Calculated properties

crystal; space group; case; method; remark; result
Ga₃Al₂As₃Sb₂; I-4m2; (100) surface, film 6.3 angstroms in thickness; SevenNet-0 (machine-learned potential); -; surface formation energy 0.5 J/m2
geversite (PtSb₂); -; Ga substituting for Pt, 1 out of 8; PBEsol; -; "lattice constant a 6.496 Å; mean dopant–neighbour distance over the 6 closest atoms 2.765 Å; per-atom volume change ΔV/V0 1.684 %"
tungsten germanide WGe₂; I4/mmm; (110) surface, film 9.4 angstroms in thickness; PET-MAD-S 1.6 (machine-learned potential); -; surface formation energy 1.5 J/m2
AgCuAl intermetallic; Imm2; (100) surface, film 7.6 angstroms in thickness; PBEsol; -; work function Φ 4.2 eV
Sb₄S₃SeTe₂; Pm; 2D sheet, N = 3 layers; PBE+D3(BJ); doubtful; cleavage energy Ecl 0.4 J/m2
Si₅C₃Ge₂; Cm; Al substituting for Si (site 2 of 5), 1 out of 15; PBEsol; -; DOS near EF (about ±0.4 eV) 0.184 states/eV per atom
wurtzite SiC; -; (11-20) surface, 9.2-Å-thick slab passivated with hydrogen; r2SCAN; -; surface energy γ relative to the bulk crystal and gas-phase H₂ 0.015 J/m2
barium aluminum phosphide BaAl₂P₂; P6₃/mmc; Ge substituting for P, with 25% germanium; r2SCAN; -; DOS near EF (about ±0.4 eV) 0.254 states/eV per atom
iron oxide Fe₂O₃; R-3c; (0001) surface, film 8.9 angstroms in thickness; LDA; -; net magnetization 1.1 μB per atom
PtInGa intermetallic; F-43m; -; PET-OMat-S (machine-learned potential); -; "aggregate compressional wave velocity VP 3.336 km/s; polycrystalline transverse sound velocity 1.448 km/s; Debye temperature from elastic constants 177.7 K"
lead titanium tin oxide Pb₃Ti₂SnO₉; P4mm; neutral H in an interstitial position, 30 atoms/cell; HSE06; -; "calculated E_LUMO − E_HOMO 0.784 eV; net magnetic moment of the simulation cell (spin only) 1 μ_B; maximum local spin moment 0.251 μ_B"
potassium copper bismuth oxide KCuBi₂O₆; R32; -; PBE; -; "volumetric mass density 7.101 g cm⁻³; average nearest-neighbor distance ⟨dNN⟩ 2.100 Å; lattice constant a 5.772 Å; lattice constant c 14.99 Å; average bond length from Cu to its 3 closest atoms 1.985 Å; average bond length from K to its 3 closest atoms 2.480 Å"
KIF₄; Fmmm; Se substituting for I, 1 out of 4; AM05; doubtful: it includes the strain energy of another functional's geometry; ΔE_sub 0.2 eV
Ge₂BiSbTe₅; Cm; (010) surface, film 12.1 angstroms in thickness; PBE; -; conduction band minimum below the vacuum level 3.8 eV
TiSnSe4; Imma; -; MACE-MPA-0 (machine-learned potential); -; lowest zone-centre optic mode frequency (negative when imaginary) 30.22 cm^-1
NaCl-type CsI; -; (110) surface, film 8.1 angstroms in thickness; SCAN; doubtful: it includes the strain energy of another functional's geometry; surface formation energy 0.2 J/m2
Al₂TeSe; R3m; 2D sheet, N = 4 layers; PBE+D3(BJ); doubtful; conduction band minimum below the vacuum level 4.2 eV
nickel oxide NiO; P4₂/mmc; (101) surface, film 12.1 angstroms in thickness; PBEsol+U; doubtful: it includes the strain energy of another functional's geometry; surface formation energy 1.5 J/m2
hafnium niobium nitride HfNbN₂; P-6m2; (11-20) surface, film 9.1 angstroms in thickness; PBEsol; -; calculated energy gap 0.0 eV
Nb₄C₃N; Pm-3m; -; WC; doubtful: it includes the strain energy of another functional's geometry; E_mix (ref. NbC and NbN, both Fm-3m) -16.40 meV atom⁻¹
manganese zinc fluoride Mn₃ZnF₈; P2/m; -; LDA; -; "hole effective mass (harmonic mean over directions) 3.283 m₀; maximum local spin moment 4.879 μ_B"
Ga₂CO; P3m1; (11-20) surface, film 9.9 angstroms in thickness; PBE+D3; doubtful; work function Φ 4.9 eV
titanium silicide TiSi; Cmmm; neutral Si-on-Ti antisite, silicon-rich, 32 atoms/cell; PET-MAD-S 1.6 (machine-learned potential); -; E_form 0.7 eV
alpha-WSi₂; -; (001) surface, film 15.6 angstroms in thickness; PBEsol; -; "average nearest-neighbor distance ⟨dNN⟩ 2.567 Å; film thickness (nucleus to nucleus) 14.20 Å; minimum nearest-neighbour distance 2.533 Å"